Computed values

When the (111) surface of TaCr2 [Fd-3m] (ending in Ta over Cr) is calculated with r²SCAN, the E_vac − E_F is 4.22 eV.

We ran r²SCAN on a (10-11)-oriented surface of rhombohedral Fe3Ni [R-3m] (terminated by half a plane of FeNi over 2 Fe) and found that its E_vac − E_F is 4.35 eV.

We ran r²SCAN on the (110) surface of ScRu3C [Pm-3m] (ending in half a plane of Ru over ScRuC) and found that its E_vac − E_F is 4.35 eV.

When a (110)-oriented surface of cubic Laves phase ZrNi2 (terminated by ZrNi over Ni) is calculated with r²SCAN, the E_vac − E_F is 3.58 eV.

When the (100) surface of PdIn [Pm-3m] (ending in half a plane of In over Pd) is calculated with r²SCAN, the E_vac − E_F is 4.00 eV.

We ran r²SCAN on a (0001)-oriented surface of rhombohedral Y2Rh3Ge [R-3m] (terminated by Y over 3 Rh) and found that its E_vac − E_F is 2.39 eV.

We ran r²SCAN on the (100) surface of Fe2AlGe [P4/mmm] (ending in FeAl over FeGe) and found that its E_vac − E_F is 4.49 eV.

When a (110)-oriented surface of tetragonal Pd8Al21 [I41/a] (terminated by Al over Pd, Al, 2 Al (out of 3 Al) and Pd) is calculated with r²SCAN, the E_vac − E_F is 4.26 eV.

When a (112)-oriented surface of tetragonal Ti2Pt2GaBi [I-42d] (terminated by half a plane of Ti over GaBi) is calculated with r²SCAN, the E_vac − E_F is 3.87 eV.

We ran r²SCAN on the (221) surface of cubic SrRuO3 [Pm-3m] (ending in SrO over RuO2) and found that its E_vac − E_F is 2.99 eV. Measurements on SrRuO3 (Pnma) find a work function of 5.3 eV.

We ran r²SCAN on a (101)-oriented surface of tetragonal Fe4AlSi3 [P4/mmm] (terminated by half a plane of Fe over AlSi, 2 Fe and 2 Si) and found that its E_vac − E_F is 4.59 eV.

We ran r²SCAN on a (001)-oriented surface of tetragonal Heusler Rh2MnSb (terminated by half a plane of MnSb over 2 Rh) and found that its E_vac − E_F is 4.12 eV.